{"compound": "beta-NiO(OH)", "method": "DFT-HSE06", "bandgap calculated with the HSE06 hybrid functional [eV]": 1.60, "lab value": "NiO(OH) (phase not stated): optical gap 1.75 eV (approximate, n-type, charged electrode material, optical absorption)"}
{"compound": "wolframite-type MnReO4", "space_group": "P2/c", "method": "DFT-HSE06", "bandgap calculated with the HSE06 hybrid functional [eV]": 0.68}
{"compound": "double perovskite Sr2FeIrO6", "space_group": "C2/m", "method": "DFT-HSE06", "bandgap calculated with the HSE06 hybrid functional [eV]": 0.00}
{"compound": "BaSr2Zn3Si3", "space_group": "P-6m2", "method": "DFT-HSE06", "bandgap calculated with the HSE06 hybrid functional [eV]": 0.00}
{"compound": "SrLaCoO4", "space_group": "C2/m", "method": "DFT-HSE06", "bandgap calculated with the HSE06 hybrid functional [eV]": 2.80}
{"compound": "Mg3Fe2O4(OH)4", "space_group": "P-3m1", "method": "DFT-HSE06", "bandgap calculated with the HSE06 hybrid functional [eV]": 1.37}
{"compound": "LiEuF3", "space_group": "Pm-3m", "method": "DFT-HSE06", "bandgap calculated with the HSE06 hybrid functional [eV]": 3.53}
{"compound": "KAg2SbS4", "space_group": "I-42m", "method": "DFT-HSE06", "bandgap calculated with the HSE06 hybrid functional [eV]": 1.27}
{"compound": "NiFe4Ti3O12", "space_group": "P1", "method": "DFT-HSE06", "bandgap calculated with the HSE06 hybrid functional [eV]": 1.40}
{"compound": "NiInF4", "space_group": "Amm2", "method": "DFT-HSE06", "bandgap calculated with the HSE06 hybrid functional [eV]": 3.08}
{"compound": "NaFe2F6", "space_group": "P312", "method": "DFT-HSE06", "bandgap calculated with the HSE06 hybrid functional [eV]": 1.58}
{"compound": "Na2NiCoO4", "space_group": "P2/m", "method": "DFT-HSE06", "bandgap calculated with the HSE06 hybrid functional [eV]": 1.57}
{"compound": "CoRuBr6", "space_group": "C2", "method": "DFT-HSE06", "bandgap calculated with the HSE06 hybrid functional [eV]": 1.34}
{"compound": "Ag2CuMnO4", "space_group": "C2/m", "method": "DFT-HSE06", "bandgap calculated with the HSE06 hybrid functional [eV]": 1.47}
{"compound": "Na5Mn3F12", "space_group": "P-1", "method": "DFT-HSE06", "bandgap calculated with the HSE06 hybrid functional [eV]": 2.09}
{"compound": "Fe3GeO6", "space_group": "Cc", "method": "DFT-HSE06", "bandgap calculated with the HSE06 hybrid functional [eV]": 1.10}
{"compound": "NiHf2Te4", "space_group": "Cm", "method": "DFT-HSE06", "bandgap calculated with the HSE06 hybrid functional [eV]": 0.07}
{"compound": "MnTcO3", "space_group": "R-3", "method": "DFT-HSE06", "bandgap calculated with the HSE06 hybrid functional [eV]": 2.81}
{"compound": "Tl4Cu2Fe4O9", "space_group": "P-1", "method": "DFT-HSE06", "bandgap calculated with the HSE06 hybrid functional [eV]": 2.91}
{"compound": "LaMnO3", "space_group": "P21/c", "method": "DFT-HSE06", "bandgap calculated with the HSE06 hybrid functional [eV]": 1.16, "lab value": "LaMnO3 (orthorhombic perovskite, Pnma): optical gap 1.1 eV (approximate)"}
{"compound": "RuTcBr6", "space_group": "P-31m", "method": "DFT-HSE06", "bandgap calculated with the HSE06 hybrid functional [eV]": 1.32}
{"compound": "TlBa2FeO5", "space_group": "P4/mmm", "method": "DFT-HSE06", "bandgap calculated with the HSE06 hybrid functional [eV]": 1.42}
{"compound": "Fe5O6", "space_group": "C2/m", "method": "DFT-HSE06", "bandgap calculated with the HSE06 hybrid functional [eV]": 1.62}
{"compound": "LiBi2FeS5", "space_group": "P2/m", "method": "DFT-HSE06", "bandgap calculated with the HSE06 hybrid functional [eV]": 1.40}
{"compound": "LiCrV6O8", "space_group": "C2/m", "method": "DFT-HSE06", "bandgap calculated with the HSE06 hybrid functional [eV]": 2.16}
{"compound": "SnGe4Te5", "space_group": "R3m", "method": "DFT-HSE06", "bandgap calculated with the HSE06 hybrid functional [eV]": 0.63}
{"compound": "Sr2CoReO6", "space_group": "P21/c", "method": "DFT-HSE06", "bandgap calculated with the HSE06 hybrid functional [eV]": 1.33}
{"compound": "EuBiO4", "space_group": "P2/c", "method": "DFT-HSE06", "bandgap calculated with the HSE06 hybrid functional [eV]": 2.04}
{"compound": "Li3Fe2O5", "space_group": "C2/m", "method": "DFT-HSE06", "bandgap calculated with the HSE06 hybrid functional [eV]": 1.51}
{"compound": "ordered CsIn0.5Ga0.5Br3", "space_group": "Fm-3m", "method": "DFT-HSE06", "bandgap calculated with the HSE06 hybrid functional [eV]": 1.02}
{"compound": "CrGeO4", "space_group": "I41/a", "method": "DFT-HSE06", "bandgap calculated with the HSE06 hybrid functional [eV]": 1.51}
{"compound": "Ca2CuUO6", "space_group": "P2/m", "method": "DFT-HSE06", "bandgap calculated with the HSE06 hybrid functional [eV]": 1.61}